DFT results

We ran r2SCAN meta-GGA on a neutral native In interstitial in In₃S₂Se₂ [R3m, #160] (supercell of 28 atoms) and found that its largest shift of a host atom is 2.151 Å.

When a (100)-oriented surface of CaPt₃Si [I4mm, #107] (6.0 Å thin film) is calculated with DFT (PBEsol), the density of states within about 0.2 eV of the Fermi level is 0.339 states/eV per atom.

We ran HSE06 hybrid DFT on a Ta-for-Ca substitution in CaS₂Y [R3̄m, #166] (1 of 7 replaced) and found that its substitution energy is 4.3 eV.

When a Cr-for-Si substitution in reidite (O₄SiZr) (1 of 8 replaced) is calculated with N12 (remark: doubtful: it includes the strain energy of another functional's geometry), the substitution energy is 3.7 eV.

We ran optB88-vdW on a neutral Ta antisite on the Ru site (site 2 of 3) in CuRu₃Ta₂Ti₂ [R3m, #160] (32-site supercell, all Δμ = 0 relative to the elemental phases) (remark: doubtful: it includes the strain energy of another functional's geometry) and found that its defect formation energy is 0.7 eV.

We ran HSE06 hybrid DFT on Ag₂CaSi₂ [Fmmm, #69] and found that its volume is 19 Å³ per atom.

We ran HSE06 hybrid DFT on a Zn-for-S substitution in beta-GaS [P6₃/mmc, #194] (6.25% Zn substitution) and found that its calculated widest gap near the Fermi level is 0.321 eV and its calculated gap between filled and empty levels is 0.000 eV. When undoped GaS (P63/mmc) is measured, the band gap is 2.5 eV.

We ran PET-MAD-S 1.6 (machine-learned potential) on YZr3C2S2 [P3m1] and found that its bulk modulus is 138 GPa.

We ran DFT-LDA on AgAu₇Pd₂Pt [Cm, #8] (remark: doubtful: it includes the strain energy of another functional's geometry) and found that its energy of mixing from Pd2Au8Ag and Pd2Pt8Ag in the C2/m structure is 12.87 meV/atom.

When Ga [Cmcm, #63] is calculated with SCAN, the density of states within about 0.4 eV of the Fermi level is 0.322 states/eV per atom.

We ran GW (G0W0 from PBEsol) on a (101̄1)-oriented surface of Be₂MgP₂ [P3̄m1, #164] (14.0 Å thin film) and found that its calculated band gap is 1.8 eV.

We ran DFT (PBEsol) on MnBe5Te6 [Cm] and found that its Poisson's ratio (Hill average) is 0.268, its longitudinal speed of sound in a polycrystal is 4.367 km/s, its transverse speed of sound in a polycrystal is 2.459 km/s and its elastic Debye temperature is 285.5 K.

When Mo₈NbW₂ [C2/m, #12] is calculated with DFT (PBEsol), the lowest optical phonon at the zone centre (negative if imaginary) is 145.9 cm⁻¹.

We ran DFT (PBEsol) on a neutral P vacancy defect in MnPPd [P4/nmm, #129] (24-site supercell, all Δμ = 0 relative to the elemental phases) and found that its defect formation energy is 3.3 eV.

We ran r2SCAN meta-GGA on a (010)-oriented surface of ordered Ga₀.₆Al₀.₄P₀.₄Sb₀.₆ [Cm, #8] (8.3 Å thin film) and found that its ionization potential is 5.1 eV.

When NiPd₂ [I4/mmm, #139] is calculated with PBEsol+SOC, the density of states within about 0.2 eV of the Fermi level is 1.535 states/eV per atom, the largest spin moment on one atom is 0.868 μB and the largest orbital moment on one atom, in size is 0.082 μB.